Relaxed structures from a DFT study of interstitial H near the interface of HfO2 on In-terminated InAs(001)

They can include metastable forms and reference structures, such as a clean host or a free molecule. Learned potentials proposed many of the starting structures, and made any amorphous part.

A periodic cell (As40H3Hf42In48O95, net moment 1 μB), relaxed in HSE06:
228
Lattice="12.2171 0 0 0 12.2171 0 -0.5656 0.4822 28.2393" pbc="T T T"
O 0.795 0.712 0.013
In 11.969 2.753 0.215
In 5.888 3.271 0.2
In 8.597 6.881 0.418
In 9.265 11.887 0.508
In 2.837 0.163 0.656
In 2.706 6.533 0.788
As 10.638 7.951 1.641
As 1.169 4.617 1.724
As 7.349 4.902 1.724
As 7.327 10.77 1.825
As 10.356 1.617 1.882
As 4.54 1.69 1.919
As 4.502 8.028 1.875
As 1.314 10.735 2.004
In 2.874 3.246 3.245
In 11.885 6.222 3.217
In 8.835 3.304 3.271
In 9.015 9.284 3.267
In 5.938 0.119 3.429
In 12 0.138 3.368
In 5.873 6.34 3.367
In 2.882 9.309 3.49
As 1.341 1.725 4.812
As 10.416 4.746 4.83
As 4.32 4.791 4.84
As 1.253 7.708 4.818
As 7.421 1.736 4.881
As 7.469 7.827 4.853
As 10.437 10.851 4.87
As 4.399 10.869 4.973
In 12.021 3.247 6.324
In 12.005 9.307 6.342
In 2.829 0.216 6.392
In 8.95 0.187 6.388
In 5.853 3.259 6.366
In 2.788 6.269 6.395
In 8.937 6.284 6.389
In 5.963 9.331 6.421
As 10.506 1.722 7.853
As 4.322 1.763 7.921
As 1.261 4.778 7.936
As 7.363 4.8 7.893
As 4.358 7.81 7.86
As 10.481 7.8 7.899
As 1.332 10.841 7.865
As 7.458 10.877 7.95
In 8.976 3.279 9.327
In 5.859 0.195 9.397
In 12.02 0.167 9.363
In 5.826 6.307 9.446
In 2.881 9.338 9.418
In 2.808 3.284 9.479
In 11.995 6.338 9.501
In 8.986 9.305 9.468
As 7.422 1.778 10.794
As 1.248 1.726 10.921
As 10.399 4.805 10.937
As 4.405 10.849 10.944
As 10.619 10.792 10.91
As 4.272 4.869 11.021
As 7.354 7.827 10.96
As 1.353 7.873 10.994
In 8.952 12.354 12.16
In 5.972 3.352 12.345
In 11.912 3.254 12.446
In 2.823 12.4 12.373
In 8.884 6.331 12.507
In 5.922 9.362 12.583
In 2.752 6.38 12.671
In -0.006 9.449 12.651
As 4.459 1.733 13.679
As 10.237 1.701 13.764
As 10.578 7.761 13.882
As 7.647 10.911 13.859
As 1.164 4.716 14.082
As 7.359 4.749 14.107
As 4.309 7.962 14.178
As 1.544 11.059 14.2
In 3.033 3.236 15.248
In 5.944 12.41 15.171
In 11.855 0.402 15.31
In 9.431 9.566 15.4
In 8.554 2.811 15.518
In 5.606 6.105 15.525
In 11.417 5.71 15.588
O 11.219 10.659 15.921
In 3.277 9.708 15.988
O 10.13 4.16 16.133
O 3.922 4.932 16.075
O 5.154 10.827 16.232
O 6.664 1.747 16.429
O 2.725 1.766 16.602
H 10.899 7.077 16.66
O -0.138 1.895 16.831
H 8.457 9.268 16.791
O 9.383 1.815 17.18
O 1.605 9.223 17.299
O 5.644 6.33 17.651
O 8.453 6.473 17.664
Hf -0.187 10.198 17.745
O -0.357 5.156 17.813
O 4.188 9.051 17.827
Hf 10.772 3.222 17.852
Hf 1.498 1.679 18.063
Hf 3.894 5.302 18.105
O 10.591 8.736 18.241
Hf 5.799 10.347 18.193
Hf 5.849 1.837 18.28
O 4.719 3.382 18.333
O 7.651 11.333 18.261
O 0.905 11.904 18.308
O 10.31 11.217 18.366
Hf 10.264 6.62 18.482
O 5.004 12.274 18.521
O 2.321 3.904 18.594
Hf 9.035 0.52 18.748
O 2.336 6.536 18.734
O 7.118 8.878 18.842
Hf 7.13 6.799 19.024
Hf 2.642 8.675 19.111
O 0.168 2.985 19.246
O 9.75 4.58 19.173
O 7.544 2.035 19.281
Hf 9.067 9.776 19.26
Hf 0.81 5.113 19.489
O 2.674 1.284 19.691
O 10.04 2.11 19.659
O 0.578 9.611 19.677
O 2.985 10.582 19.803
O 11.812 6.818 19.942
O 9.002 7.58 19.921
O 4.392 5.135 20.072
O 7.245 5.058 20.121
O 4.364 7.941 20.24
O 5.46 10.432 20.236
Hf 3.527 3.218 20.257
Hf 8.48 3.487 20.333
O 5.096 1.893 20.438
Hf 1.281 11.466 20.452
O 9.076 11.654 20.522
Hf 4.314 12.106 20.471
O 11.795 12.498 20.581
O 2.199 4.858 21.044
Hf 11.564 2.334 21.115
O 1.852 7.829 21.132
O 10.241 9.474 21.084
Hf -0.056 8.37 21.216
O -0.267 4.514 21.396
Hf 3.481 6.509 21.449
O 6.858 7.318 21.475
Hf 5.629 8.935 21.593
O 2.696 12.151 21.849
O 1.234 2.498 21.88
O 5.84 12.35 21.933
O 9.733 3.224 21.993
Hf 8.845 8.009 21.989
O 7.647 9.738 21.983
Hf 10.51 11.486 21.991
O 6.999 3.282 22.065
O 8.866 5.864 22.114
O 0.385 10.418 22.169
O 3.758 2.859 22.304
Hf 6.91 5.308 22.331
Hf 5.549 1.95 22.632
O 5.002 5.593 22.552
O 10.855 7.475 22.64
O 11.17 1.113 22.694
Hf 10.562 5.09 22.801
O 4.234 8.029 22.838
Hf 1.428 4.443 22.909
Hf 2.348 1.427 23.238
Hf 7.133 11.354 23.232
O 8.949 12.323 23.177
O 2.733 5.869 23.346
O 5.439 10.178 23.266
O 0.076 5.623 23.827
Hf 9.783 1.932 23.903
O 8.623 8.016 24.014
O 10.753 10.619 23.992
O 11.08 3.49 24.112
O 4.085 1.028 24.154
O 6.693 1.073 24.157
O 1.908 3.137 24.349
Hf 0.643 10.583 24.338
O 6.861 5.341 24.369
O 1.029 12.626 24.379
Hf 4.529 6.155 24.453
Hf 4.211 9.259 24.603
O 9.834 5.706 24.691
O 0.364 8.589 24.721
Hf 10.583 7.808 24.793
O 2.655 10.531 24.782
O 8.398 3.005 24.934
O 7.808 10.541 25.019
O 5.761 7.846 25.081
O 3.185 7.626 25.313
O 10.579 0.935 25.476
O 4.132 4.559 25.469
Hf 11.576 4.794 25.702
Hf 7.505 8.564 25.721
Hf 9.679 11.175 25.754
Hf 8.244 4.869 25.872
Hf 7.023 1.808 26
Hf 3.918 12.263 26.035
Hf 1.326 7.371 26.115
O 9.741 9.105 26.081
O 5.018 10.449 26.08
O 1.364 5.332 26.184
O 11.528 6.797 26.244
Hf 0.282 1.016 26.258
Hf 2.531 3.679 26.304
O -0.003 11.106 26.275
O 2.395 1.413 26.572
O 0.254 3.114 26.568
O 8.095 6.744 26.644
O 8.234 0.473 26.714
O 5.282 1.266 26.742
O 6.905 3.643 26.994
O 10.046 4.324 26.989
H 2.853 6.695 27.453
O 6.917 8.896 27.674
O 0.975 8.45 27.767
O 10.037 11.129 27.781
O 3.51 11.484 27.9
O 3.361 4.045 28.018
In -0.43 10.001 28.201
In 5.175 10.097 28.22

A periodic cell (As40H2Hf42In48O95), relaxed in r2SCAN:
227
Lattice="12.2171 0 0 0 12.2171 0 -0.5656 0.4822 28.2393" pbc="T T T"
O 0.809 0.706 0.002
In 11.982 2.757 0.224
In 5.878 3.239 0.21
In 8.597 6.88 0.42
In 9.246 11.905 0.511
In 2.821 0.137 0.691
In 2.73 6.519 0.773
As 10.649 7.939 1.635
As 1.186 4.612 1.712
As 7.354 4.887 1.713
As 7.323 10.765 1.821
As 10.36 1.619 1.879
As 4.538 1.667 1.931
As 4.516 8.021 1.867
As 1.301 10.695 2.014
In 11.901 6.207 3.221
In 2.882 3.241 3.254
In 8.842 3.3 3.283
In 9.02 9.278 3.265
In 5.946 0.106 3.449
In 12.003 0.125 3.37
In 5.89 6.33 3.369
In 2.889 9.286 3.501
As 1.355 1.703 4.818
As 10.439 4.723 4.844
As 1.274 7.674 4.835
As 7.444 1.715 4.897
As 4.34 4.778 4.85
As 7.485 7.812 4.865
As 10.447 10.835 4.879
As 4.415 10.839 4.991
In 12.036 3.212 6.344
In 12.016 9.278 6.341
In 2.84 0.188 6.398
In 8.969 0.167 6.412
In 5.872 3.24 6.372
In 2.812 6.247 6.42
In 8.958 6.265 6.393
In 5.974 9.307 6.446
As 4.347 1.727 7.927
As 10.54 1.675 7.901
As 7.399 4.768 7.908
As 4.392 7.772 7.913
As 10.503 7.774 7.916
As 1.355 10.792 7.877
As 1.278 4.75 7.96
As 7.494 10.835 7.983
In 9.005 3.258 9.344
In 5.882 0.161 9.393
In 2.888 9.296 9.45
In -0.178 12.296 9.392
In 2.83 3.248 9.47
In 5.894 6.281 9.477
In 12.015 6.316 9.512
In 9.02 9.264 9.504
As 7.466 1.724 10.805
As 1.286 1.658 10.913
As 4.314 4.823 11.017
As 10.425 4.794 10.979
As 7.444 7.763 11.048
As 10.677 10.691 11.002
As 4.444 10.803 10.96
As 1.35 7.839 11.059
In 8.998 12.299 12.159
In 6.009 3.311 12.323
In 11.935 3.181 12.393
In 2.863 12.357 12.365
In 2.81 6.333 12.65
In 8.961 6.281 12.637
In 5.956 9.316 12.591
In 0.031 9.362 12.805
As 4.514 1.681 13.673
As 10.241 1.685 13.766
As 7.688 10.868 13.883
As 1.254 4.591 14.014
As 7.343 4.714 14.133
As 10.606 7.678 14.213
As 4.313 7.947 14.187
As 1.587 11.068 14.246
In 3.112 3.182 15.233
In 5.989 12.378 15.167
In 11.879 0.413 15.301
In 8.521 2.773 15.495
In 11.559 5.545 15.522
In 5.606 6.103 15.524
In 9.385 9.609 15.53
O 11.213 10.673 15.914
In 3.286 9.71 15.976
O 10.111 4.16 16.125
O 3.919 4.92 16.075
O 5.181 10.807 16.241
O 6.664 1.739 16.447
O 2.735 1.732 16.61
O -0.154 1.959 16.808
H 8.419 9.373 16.951
O 9.375 1.794 17.18
O 1.593 9.204 17.297
O 11.797 5.44 17.692
O 5.617 6.334 17.667
O 8.428 6.528 17.66
Hf -0.17 10.198 17.718
Hf 10.704 3.216 17.824
O 4.18 9.048 17.829
Hf 1.476 1.719 18.034
Hf 3.872 5.291 18.096
O 10.604 8.653 18.108
Hf 5.771 10.357 18.202
Hf 5.822 1.837 18.28
O 4.675 3.369 18.312
O 7.614 11.356 18.278
O 0.875 11.925 18.251
O 10.28 11.179 18.352
O 4.963 12.28 18.52
O 2.273 3.911 18.564
Hf 10.201 6.656 18.558
O 2.313 6.544 18.716
Hf 9.014 0.512 18.766
O 7.086 8.893 18.89
Hf 7.073 6.816 19.031
Hf 2.626 8.681 19.104
O 0.101 3.098 19.189
O 9.756 4.602 19.171
Hf 9.047 9.77 19.231
O 7.517 2.037 19.295
Hf 0.774 5.165 19.456
O 2.61 1.27 19.678
O 10.013 2.124 19.656
O 0.535 9.636 19.664
O 2.96 10.593 19.78
O 8.988 7.597 19.932
O 11.779 6.841 19.99
O 4.36 5.108 20.072
O 7.235 5.074 20.1
O 4.385 7.929 20.213
O 5.431 10.447 20.25
Hf 3.453 3.215 20.273
Hf 8.452 3.495 20.339
O 5.036 1.911 20.442
Hf 1.265 11.508 20.415
O 9.054 11.658 20.521
Hf 4.291 12.116 20.479
O 11.772 12.533 20.532
O 2.137 4.933 21.001
O 10.24 9.491 21.043
Hf 11.547 2.374 21.092
O 1.862 7.875 21.108
Hf -0.051 8.415 21.244
O -0.294 4.529 21.385
Hf 3.475 6.526 21.428
O 6.86 7.333 21.472
Hf 5.625 8.947 21.588
O 1.264 2.531 21.788
O 2.675 12.168 21.841
O 5.835 12.38 21.917
O 9.716 3.244 21.986
Hf 8.84 8.046 22.007
O 7.647 9.764 21.98
Hf 10.508 11.512 21.979
O 6.984 3.299 22.053
O 8.863 5.89 22.097
O 0.375 10.454 22.15
O 3.738 2.932 22.311
Hf 6.911 5.326 22.346
O 5.002 5.629 22.529
Hf 5.52 1.977 22.629
O 10.846 7.517 22.647
O 11.188 1.147 22.67
Hf 10.551 5.115 22.796
O 4.217 8.061 22.816
Hf 1.41 4.479 22.888
O 8.944 12.366 23.144
Hf 2.316 1.456 23.222
Hf 7.129 11.385 23.225
O 2.728 5.885 23.324
O 5.435 10.207 23.257
O 0.071 5.662 23.816
Hf 9.785 1.954 23.895
O 8.611 8.032 24.017
O 10.739 10.647 23.966
O 4.064 1.057 24.117
O 6.673 1.092 24.149
O 11.088 3.51 24.095
O 1.857 3.157 24.319
Hf 0.636 10.598 24.33
O 1.009 0.425 24.352
O 6.844 5.361 24.367
Hf 4.531 6.166 24.441
Hf 4.206 9.282 24.592
O 9.826 5.723 24.682
O 0.361 8.6 24.701
Hf 10.578 7.821 24.802
O 2.649 10.555 24.772
O 8.393 3.03 24.904
O 7.812 10.566 25.003
O 5.759 7.861 25.065
O 3.183 7.637 25.287
O 4.127 4.548 25.423
O 10.578 0.96 25.464
Hf 11.574 4.805 25.697
Hf 7.489 8.593 25.722
Hf 9.681 11.202 25.756
Hf 8.247 4.884 25.884
Hf 7.021 1.832 25.987
Hf 3.916 12.286 26.018
Hf 1.33 7.379 26.102
O 9.754 9.131 26.081
O 5.029 10.469 26.061
O 1.364 5.337 26.165
Hf 0.286 1.029 26.252
Hf 2.53 3.678 26.285
O 11.524 6.808 26.251
O -0.024 11.114 26.253
O 2.392 1.435 26.522
O 0.243 3.121 26.557
O 8.098 6.769 26.623
O 8.229 0.49 26.694
O 5.27 1.303 26.726
O 6.91 3.661 26.985
O 10.032 4.34 26.974
H 2.86 6.705 27.423
O 0.996 8.463 27.746
O 6.919 8.911 27.669
O 10.033 11.156 27.776
O 3.491 11.497 27.868
O 3.356 4.062 27.991
In -0.451 9.984 28.193
In 5.163 10.105 28.217

A periodic cell (As80H5Hf84In96O190, charge +1), relaxed in HSE06:
455
Lattice="12.2171 12.2171 0 -12.2171 12.2171 0 -0.5656 0.4822 28.2393" pbc="T T T"
O 0.917 12.963 0.046
O -11.302 12.965 0.052
In -6.314 15.511 0.235
In 5.907 15.511 0.233
In -0.149 2.763 0.265
In -0.144 14.977 0.265
In -3.608 6.887 0.414
In -3.606 19.103 0.417
In -2.905 11.895 0.458
In 9.309 11.897 0.461
In 2.737 6.537 0.773
In -9.341 12.328 0.761
In 2.875 12.326 0.76
In 2.738 18.753 0.774
As -1.565 7.958 1.624
As -1.563 20.173 1.627
As 1.217 4.634 1.746
As -4.839 4.911 1.735
As 1.219 16.849 1.746
As -4.839 17.126 1.736
As -4.847 10.793 1.79
As 7.368 10.794 1.792
As -7.696 8.026 1.869
As 4.52 8.026 1.87
As -1.824 13.83 1.855
As 10.391 13.832 1.856
As -7.64 13.904 1.939
As 4.575 13.904 1.936
As 1.317 10.698 2.049
As 1.32 22.916 2.051
In -0.318 6.231 3.222
In -0.316 18.445 3.223
In 2.903 3.236 3.273
In -3.195 9.285 3.261
In 9.023 9.285 3.261
In -3.347 15.503 3.272
In 2.903 15.451 3.275
In 8.868 15.506 3.273
In -6.326 6.343 3.379
In 5.892 6.343 3.378
In -6.232 12.33 3.439
In 5.982 12.332 3.439
In -0.211 12.35 3.384
In 12.007 12.352 3.384
In 2.903 9.275 3.52
In 2.906 21.49 3.521
As 1.362 1.706 4.823
As -1.77 4.727 4.832
As 1.28 7.676 4.842
As 1.361 13.921 4.824
As -1.767 16.939 4.832
As 1.283 19.89 4.842
As 4.354 4.783 4.856
As -4.727 7.821 4.863
As 7.491 7.82 4.862
As -1.767 10.836 4.879
As 10.45 10.837 4.877
As -4.75 13.935 4.896
As 7.464 13.937 4.894
As 4.353 17 4.857
As -7.78 10.849 4.974
As 4.433 10.85 4.974
In -0.18 3.216 6.34
In -0.198 9.284 6.341
In -0.179 15.429 6.344
In -0.194 21.5 6.335
In 2.815 6.243 6.421
In -3.261 6.261 6.383
In -6.242 9.311 6.443
In 5.977 9.313 6.438
In -9.364 12.402 6.388
In -3.243 12.378 6.418
In 2.851 12.402 6.392
In 8.972 12.38 6.413
In -6.332 15.455 6.366
In 5.884 15.457 6.369
In -3.258 18.476 6.38
In 2.815 18.457 6.425
As -1.678 1.68 7.891
As -1.719 7.776 7.903
As 4.39 7.778 7.901
As 1.359 10.796 7.872
As -7.863 13.944 7.916
As -1.675 13.89 7.899
As 4.353 13.944 7.918
As -4.813 16.982 7.901
As 7.401 16.986 7.904
As -1.71 19.988 7.895
As 4.387 19.995 7.905
As 1.36 23.015 7.865
As 1.281 4.746 7.954
As -4.728 10.835 7.984
As 7.488 10.836 7.979
As 1.282 16.956 7.959
In -3.223 3.245 9.341
In -3.221 15.461 9.342
In 2.892 9.302 9.439
In -0.175 12.298 9.39
In -6.344 12.375 9.394
In 5.877 12.379 9.393
In 2.88 21.517 9.44
In -0.176 24.522 9.376
In 2.829 3.237 9.46
In -0.216 6.309 9.489
In 5.886 6.276 9.457
In -3.206 9.255 9.495
In 2.83 15.45 9.47
In -0.212 18.525 9.492
In 5.879 18.494 9.464
In -3.195 21.475 9.478
As -4.76 13.93 10.807
As 7.458 13.933 10.808
As -10.937 13.877 10.909
As 1.289 13.862 10.924
As -1.804 4.796 10.96
As 4.312 4.817 11.002
As -4.8 7.767 11.031
As 1.343 7.833 11.03
As -1.556 10.694 10.99
As -7.799 10.809 10.958
As 4.433 10.805 10.962
As -1.799 17.006 10.96
As 4.304 17.039 11.01
As -4.775 19.972 11.013
As 1.336 20.05 11.034
As -1.554 22.917 10.968
In -3.247 12.277 12.17
In 8.979 12.277 12.161
In -6.228 15.509 12.316
In 5.991 15.518 12.314
In -0.282 3.2 12.372
In -9.395 12.34 12.376
In 2.845 12.334 12.391
In -0.275 15.415 12.373
In -3.29 6.271 12.602
In 2.793 6.324 12.615
In -6.284 9.32 12.575
In 5.995 9.335 12.552
In -3.277 18.487 12.607
In 2.794 18.555 12.632
In -0.009 9.323 12.757
In -0.019 21.558 12.752
As -7.741 13.895 13.666
As -1.971 13.904 13.731
As 4.505 13.884 13.676
As 10.235 13.915 13.729
As -4.549 10.838 13.887
As 7.743 10.802 13.894
As 1.238 4.611 14.014
As 1.247 16.819 14.009
As 4.359 7.913 14.131
As -4.864 16.889 14.121
As 7.345 16.902 14.124
As -1.648 7.67 14.177
As -7.925 7.947 14.18
As -10.715 11.042 14.23
As -1.637 19.878 14.175
As 1.532 11.022 14.262
In -6.255 12.372 15.134
In 6.061 12.378 15.095
In -9.14 15.395 15.23
In 3.086 15.386 15.22
In -0.397 0.425 15.3
In -0.382 12.639 15.303
In -0.717 5.532 15.504
In -3.676 14.941 15.49
In 8.537 14.947 15.493
In -0.687 17.76 15.511
In -6.599 18.28 15.499
In 5.592 18.299 15.483
In -2.889 9.523 15.576
In -2.818 21.69 15.669
In 3.401 9.748 15.827
In -8.997 9.716 15.941
O -1.196 10.82 16.036
O -1.153 23.022 16.037
O -2.138 4.135 16.124
O 3.919 4.912 16.063
O -2.119 16.346 16.113
O 3.915 17.119 16.056
O -7.089 10.826 16.227
O 5.243 10.824 16.206
O 6.697 13.919 16.438
O -5.551 13.91 16.451
O 2.676 13.946 16.588
O -9.507 13.956 16.609
O -0.155 1.981 16.789
O -0.177 14.17 16.806
H 1.122 8.232 16.919
H -3.938 9.311 16.926
H 8.225 9.322 16.921
O 1.462 9.08 17.224
O -2.831 13.945 17.2
O 9.414 13.933 17.191
O 1.564 21.487 17.308
O 5.614 6.357 17.639
O -1.263 8.351 17.615
O 5.62 18.547 17.633
O -1.312 20.573 17.587
O -0.432 5.391 17.683
O -3.781 6.547 17.659
O -0.436 17.592 17.687
O -3.782 18.756 17.655
Hf -0.277 22.33 17.732
Hf -1.51 3.225 17.826
O -8.104 9.056 17.804
O 4.052 9.145 17.772
Hf -0.435 10.195 17.794
Hf -1.517 15.448 17.827
Hf -10.771 13.905 18.028
Hf 1.44 13.901 18.024
Hf 3.856 5.316 18.069
Hf 3.863 17.516 18.062
Hf -6.572 10.373 18.183
Hf 5.69 10.387 18.183
O -11.427 11.946 18.304
O 0.792 11.901 18.267
Hf 5.846 14.046 18.271
Hf -6.401 14.05 18.277
O -7.529 15.607 18.32
O 4.693 15.584 18.299
Hf -1.984 6.729 18.51
O -4.709 11.4 18.527
O 7.53 11.405 18.529
O -7.323 12.302 18.499
O 4.912 12.299 18.487
O 2.275 16.142 18.549
Hf -1.976 18.944 18.5
O 2.275 3.956 18.558
O -2.137 10.916 18.627
O 10.112 10.903 18.608
O 2.276 6.584 18.652
O 2.289 18.762 18.687
Hf 9.079 12.723 18.803
Hf -3.202 12.756 18.817
Hf -5.142 6.816 18.988
O -5.329 8.895 18.987
O 6.894 8.894 18.993
Hf -5.129 19.032 18.993
O -2.463 4.597 19.146
O -2.477 16.81 19.143
Hf 2.565 20.903 19.083
O 0.109 3.095 19.197
Hf 2.612 8.678 19.163
O 0.103 15.306 19.194
O -4.684 14.26 19.275
O 7.557 14.258 19.265
Hf 0.755 5.163 19.442
Hf 0.768 17.384 19.436
O -2.188 2.131 19.643
O 0.491 9.611 19.656
Hf -3.638 9.977 19.747
Hf 8.639 9.969 19.722
O 2.895 10.611 19.746
O 2.594 13.514 19.669
O -9.61 13.551 19.676
O -2.203 14.349 19.65
O 0.46 21.83 19.673
O -9.323 10.604 19.756
O -3.216 7.802 19.857
O -3.209 20.006 19.858
O 4.345 5.165 20.044
O -0.469 6.863 19.986
O 4.351 17.347 20.037
O -0.471 19.077 19.976
O -4.978 5.091 20.074
O -4.987 17.307 20.079
O -7.896 7.931 20.189
O 4.302 7.954 20.181
O -6.888 10.473 20.249
O 5.327 10.471 20.24
Hf 3.476 15.45 20.217
Hf -8.743 15.46 20.226
Hf -3.756 15.74 20.327
Hf 8.466 15.734 20.32
Hf -11.011 11.489 20.408
Hf 1.215 11.497 20.418
O -7.172 14.127 20.423
O 5.05 14.12 20.41
Hf -7.992 12.146 20.466
Hf 4.233 12.149 20.456
O -0.482 12.53 20.567
O 11.73 12.533 20.588
O -3.229 11.864 20.734
O 9.004 11.85 20.732
O 2.132 4.933 20.988
O 2.136 17.123 20.982
Hf -0.687 2.382 21.109
O 1.836 7.871 21.111
Hf -0.688 14.604 21.103
O 1.825 20.076 21.1
O -2.004 9.545 21.224
O -2.007 21.755 21.235
Hf -0.075 8.429 21.262
Hf -0.07 20.638 21.268
O -0.297 4.542 21.388
Hf 3.462 6.517 21.44
O -0.296 16.756 21.389
Hf 3.452 18.735 21.411
O -5.348 7.32 21.475
Hf -6.621 8.916 21.504
Hf 5.62 8.934 21.509
O -5.354 19.535 21.471
O -4.557 9.777 21.693
O 7.663 9.776 21.695
O 1.212 2.537 21.842
O -9.592 12.187 21.817
O 2.641 12.175 21.82
O 1.209 14.739 21.841
O -6.431 12.365 21.914
O 5.795 12.362 21.908
O -2.499 3.251 21.983
O -3.343 5.868 22.04
Hf -3.35 7.963 22.014
O -5.255 15.524 22.03
O -2.501 15.473 21.984
O 6.964 15.521 22.02
O -3.347 18.084 22.041
Hf -3.352 20.184 22.014
Hf -1.663 11.519 22.085
Hf 10.561 11.518 22.09
O 0.386 10.453 22.157
O 0.381 22.664 22.167
Hf -5.321 5.32 22.331
O -8.499 15.141 22.267
O 3.721 15.123 22.258
Hf -5.319 17.537 22.342
O -7.225 17.835 22.525
O 4.99 17.84 22.509
O -1.367 7.465 22.649
Hf -6.72 14.196 22.601
Hf 5.504 14.191 22.597
O -1.056 1.177 22.707
O -1.066 13.391 22.692
O -1.37 19.674 22.652
Hf -1.664 5.103 22.808
O -8.003 8.065 22.78
O 4.229 8.071 22.774
Hf -1.664 17.321 22.809
Hf 1.409 4.474 22.88
Hf 1.408 16.687 22.876
O -6.644 10.112 23.235
O 5.581 10.114 23.236
Hf -5.091 11.43 23.189
Hf 7.139 11.43 23.185
Hf -9.906 13.683 23.228
Hf 2.319 13.68 23.227
O 2.725 5.895 23.312
O 2.719 18.109 23.299
O -3.2 12.258 23.41
O 9.022 12.263 23.409
O 0.075 5.638 23.824
O 0.075 17.851 23.825
O -3.62 8.076 23.971
O -1.384 10.635 24.045
Hf -2.389 14.167 23.991
Hf 9.831 14.167 23.995
O -3.622 20.289 23.973
O -1.139 3.523 24.127
O -8.14 13.286 24.086
O -5.527 13.295 24.092
O 4.084 13.282 24.088
O 6.694 13.295 24.09
O -1.139 15.736 24.126
O -1.385 22.854 24.054
O 1.878 3.175 24.319
O -5.355 5.356 24.338
O 1.005 12.648 24.344
O 1.881 15.389 24.314
O -5.361 17.574 24.349
Hf 4.522 6.158 24.438
Hf 0.712 10.603 24.388
O -11.21 12.648 24.353
Hf 4.511 18.38 24.419
Hf 0.71 22.819 24.39
Hf -7.965 9.263 24.565
Hf 4.257 9.263 24.565
O -2.392 5.752 24.675
O 0.373 8.598 24.705
O -9.483 10.591 24.713
O 2.736 10.589 24.71
O -2.394 17.964 24.676
O 0.37 20.814 24.708
Hf -1.634 7.839 24.803
Hf -1.636 20.054 24.805
O -3.839 15.246 24.896
O 8.379 15.246 24.895
O -4.475 10.547 24.976
O 7.747 10.548 24.975
O -6.468 7.828 25.062
O 5.753 7.829 25.066
O 3.184 7.659 25.263
O 3.178 19.876 25.262
O -8.089 16.769 25.416
O 4.124 16.773 25.402
O -1.582 13.166 25.523
O 10.635 13.168 25.531
Hf -0.642 4.819 25.716
Hf -4.747 8.585 25.727
Hf 7.475 8.588 25.731
Hf -2.613 11.209 25.666
Hf 9.606 11.21 25.674
Hf -0.641 17.034 25.714
Hf -3.963 4.881 25.886
Hf -3.96 17.095 25.893
O -2.529 9.14 26.038
Hf -8.316 12.257 26.001
Hf 3.905 12.259 26.002
Hf -5.215 14.048 25.964
Hf 7.004 14.048 25.963
O -2.531 21.354 26.041
Hf 1.339 7.381 26.11
O -7.192 10.436 26.065
O 5.027 10.435 26.065
Hf 1.337 19.596 26.111
O 1.365 5.349 26.183
O -0.691 6.828 26.242
O 1.365 17.565 26.182
O -0.692 19.042 26.243
Hf 2.537 3.682 26.291
O 0.225 11.121 26.328
Hf -11.871 13.23 26.304
Hf 0.348 13.232 26.298
Hf 2.542 15.901 26.284
O 0.222 23.338 26.333
O -9.793 13.675 26.472
O 2.425 13.674 26.465
O 0.256 3.134 26.58
O -4.13 6.763 26.621
O 0.258 15.35 26.577
O -4.128 18.979 26.624
O -3.992 12.717 26.659
O 8.225 12.718 26.662
O -6.935 13.465 26.679
O 5.284 13.467 26.68
O -2.192 4.356 26.959
O -5.314 15.861 26.98
O 6.903 15.863 26.976
O -2.191 16.57 26.961
H 2.875 6.72 27.423
H 2.875 18.934 27.424
O -5.304 8.9 27.665
O 6.915 8.901 27.668
O -2.125 11.177 27.676
O 10.09 11.175 27.683
O 0.992 8.454 27.756
O 0.991 20.669 27.759
O -8.713 11.509 27.866
O 3.506 11.509 27.865
O -8.822 16.281 27.979
O 3.401 16.279 27.971
In -0.397 10.031 28.199
In -7.038 10.118 28.224
In 5.179 10.117 28.226
In -0.396 22.248 28.204
